Calculated properties

subsurface interstitial F under the Al/Ir-terminated IrAl(110) surface, the most weakly bound atom of an adsorbed layer of 5.9 F atoms/nm² (3 per cell), with the others left on the surface, most stable site up to 2.15 Å deep
functional: rev-vdW-DF2
remark: a whole plane shifted sideways, so it may depend on the slab's size
largest displacement of a host atom (in the cell, from all its F atoms together): 0.60 Å
strain energy of the host lattice (in the cell, from all its F atoms together): 2.39 eV

amorphous mixed oxide of indium, gallium and zinc in the atomic proportions 2:1:2, O atom (bonded to 2 In and 2 Zn; 3.07 Å from the defect) at an O vacancy with one H 3.5 Å away (charge -1; as H on metal; the missing O was bonded to 1 In, 1 Ga and 1 Zn; the metals nearest to the vacant site are Zn at 1.7 Å, In at 1.9 Å, In at 2.4 Å, Zn at 3.3 Å and In at 3.4 Å)
functional: DFT-r2SCAN
remark: not checked against measurements; a learned potential made the glass; it may ionize in a larger cell; metals trap two of the electrons, and in HSE06 such forms are almost never as stable as charge +1; without the cell's charged background, about 0.2 eV higher per unit of positive charge; with the core hole its sign may differ
initial-state O 1s binding-energy shift (relative to its element's mean in the defect-free film): 0.28 eV
initial-state O 1s binding-energy shift (relative to the same atom without the defect): -0.18 eV

amorphous In-Ga-Zn oxide (In:Ga:Zn = 2:3:1), Ga atom (bonded to 4 O at 1.82 to 1.87 Å), defect-free, quenched sample 3
functional: HSE06 on r²SCAN geometries
remark: such values missed their lab check; a learned potential made the glass
quadrupole coupling C_Q of ⁷¹Ga: -7.5 MHz

silicon, pair made of an interstitial Cl atom and a substitutional Ge dopant, net spin 0 μB at charge +1 and 1 μB at charge 0
functional: HISS
remark: the pair isn't bound at some charges; from an extrapolated curve; such barriers missed their lab check, and real ones can be far lower
classical capture barrier from the configuration-coordinate curves (electron capture at charge +1): 0.01 eV

Ag substituting for Co at the coincidence interface of Si-terminated CoSi<sub>2</sub>(111) with Ta-terminated WC-type TaN(0001), one solute atom per 0.86 nm², matched at 7:12 surface cells, rotated by 10.9°, TaN strained by -2.2% and -2.2%
functional: RPBE
remark: not checked against measurements; an idealized interface, with no sites tried inside the TaN
segregation energy from a substitutional site in bulk CoSi2 (negative if bound) (most stable site): -0.67 eV

indium gallium oxide (amorphous, 3 In per 1 Ga), In atom (neighbours O at 2.10, 2.17, 2.17, 2.23 and 2.23 Å; H at 1.92 Å; nearest metal In at 3.15 Å; 1.92 Å from the defect) at an O vacancy holding one H (charge +1; as H on metal; the missing O was bonded to 3 In and 1 Ga; nearest metals In at 2.1 Å, Ga at 2.2 Å, In at 2.2 Å, In at 2.5 Å and In at 3.4 Å)
functional: r²SCAN ΔSCF
remark: not checked against measurements; a learned potential made the glass; without the cell's charged background, about 0.2 eV higher per unit of positive charge
core-level In 3d binding-energy shift (relative to its element's mean in the defect-free film): -0.09 eV

hydroxyl-terminated monoclinic HfO<sub>2</sub>(-111) with 2.3 terminal and 2.3 bridged OH per nm², band of the Hf-O stretch of O bonded to three Hf and Mo (mixed with the Hf-O stretch of O bonded to Hf and Mo; Mo-O stretch of O bonded to three Hf and Mo; one mode per cell) at the reacting site before the step O-H* + O-MoO2Cl* → (O)2MoO2* + HCl (earlier: MoO2Cl2 binds at O-H and loses Cl as HCl), 1.3 nm² cell
functional: DFT-PBEsol
remark: not checked against measurements; other bonds also changed, which the equation doesn't show; less sure, as it couples to atoms that were held
infrared intensity (per cell, field normal to the surface): 0.4 km/mol

reaction Mo(C6H6)2(g) + 2/3 Si3H8(g) → MoSi2(s) + C6H6(g) + 3 C2H2(g) + 8/3 H2(g)
functional: ωB97M(2) with measured sublimation enthalpies and rev-vdW-DF2's formation energy of the solid
remark: the same calculation in ωB97M-V missed its lab check
reaction enthalpy at 298 K: 3.13 eV